First-principles data

## SrZn₂Sb₂O₈ (P3̄)
MACE-MPA-0 (machine-learned potential) results
volume: 17.9 Å³/atom

## Fe5Pd7 (C2/m)
DFT (r2SCAN) results
volume: 14.0 Å³/atom

## ordered InAs₀.₂₅P₀.₁₂₅Sb₀.₆₂₅ (Cm)
N12 results
volume: 31.8 Å³/atom

## ordered Ba₁.₅Sr₁.₅GeO (R3̄m)
MACE-MPA-0 (machine-learned potential) results
volume: 28.6 Å³/atom